First-principles data

## rhombohedral PdAuIn (space group #166)
MS-B86bl results
theoretical band gap E<sub>g</sub>: 0.0 eV

## tetragonal UOSe (uranium oxyselenide) (space group #129), (100) face, film thickness 5.7 Å
DFT (PBEsol) results
remark: doubtful
theoretical band gap E<sub>g</sub>: 0.0 eV

## hexagonal Sc<sub>6</sub>MoAs<sub>2</sub> (space group #189)
r²SCAN+SOC results
theoretical band gap E<sub>g</sub>: 0.0 eV

## Sc2WBiO8 (space group Cmmm), (010) surface, 3.4 Å film
hybrid DFT (HSE06) results
theoretical band gap E<sub>g</sub>: 0.0 eV

## CoPt4 (space group I4/m)
hybrid DFT (HSE06) results
theoretical band gap E<sub>g</sub>: 0.0 eV

## tetragonal Y<sub>3</sub>Cu<sub>2</sub>Al(110) (space group #123), film thickness 7.3 Å
DFT (PBEsol) results
theoretical band gap E<sub>g</sub>: 0.0 eV

## tetragonal TaRh(101) (space group #123), film thickness 13.7 Å
hybrid DFT (HSE06) results
theoretical band gap E<sub>g</sub>: 0.0 eV
lab value: bulk TaRh (phase not stated): band gap = 0 eV (a metal, no gap)

## monoclinic Pb<sub>5</sub>SnS<sub>6</sub>(010) (space group #12), film thickness 12.5 Å
hybrid DFT (HSE06) results
theoretical band gap E<sub>g</sub>: 1.5 eV

## monoclinic Hf<sub>3</sub>CoGa<sub>3</sub>(100) (space group #12), film thickness 9.3 Å
r²SCAN+rVV10 results
theoretical band gap E<sub>g</sub>: 0.0 eV

## Zr3Ag5, (110) film, about 7 Å thick, with Mg for the outermost Ag
hybrid DFT (HSE06) results
theoretical band gap E<sub>g</sub>: 0.0 eV

## trigonal InSnBi (space group #156)
HSE12s results
theoretical band gap E<sub>g</sub>: 0.0 eV

## hexagonal MgAlB<sub>4</sub> (space group #191)
hybrid DFT (HSE06) results
theoretical band gap E<sub>g</sub>: 0.0 eV
lab value: MgAlB4 (phase not stated): band gap = 0 eV (a metal, no gap)

## Zn4Al3 (space group P63/m), (0001) surface, 11.5 Å film
HSEsol results
theoretical band gap E<sub>g</sub>: 0.0 eV

## cubic InNiBi(110) (space group #216), film thickness 11.2 Å
hybrid DFT (HSE06) results
theoretical band gap E<sub>g</sub>: 0.0 eV

## TiVCrMn (space group P4mm)
SG4 results
theoretical band gap E<sub>g</sub>: 0.0 eV

## HfTaGaC (space group P-3m1), (10-10) surface, 13.7 Å film
DFT (PBEsol) results
theoretical band gap E<sub>g</sub>: 0.0 eV